Computed values

DFT-r2SCAN run on Fe3Co3Ni2 (R-3m) finished: max. atomic moment = 3.08 μB, saturation magnetisation μ_0M_s = 2.07 T, Fermi-level spin polarization magnitude = 60 %, min(E_non-FM) − E_FM = 164 meV per magnetic atom
r2SCAN+rVV10 run on CoIr₂S₃Se (R3̄m, No. 166) finished: max. atomic moment = 2.13 μB, saturation magnetisation μ_0M_s = 0.00 T, min(E_non-FM) − E_FM = -87 meV per magnetic atom
DFT-r2SCAN run on ScTc (Pm3̄m, No. 221) (remark: the magnetic order is undecided) finished: max. atomic moment = 0.26 μB, saturation magnetisation μ_0M_s = 0.00 T, Fermi-level spin polarization magnitude = 0.00 %, min(E_non-FM) − E_FM = -4 meV per magnetic atom
DFT-r2SCAN run on Mn₂N₃Zn (Immm, No. 71) finished: max. atomic moment = 3.00 μB, saturation magnetisation μ_0M_s = 0.00 T, Fermi-level spin polarization magnitude = 0.00 %, min(E_non-FM) − E_FM = -45.9 meV per magnetic atom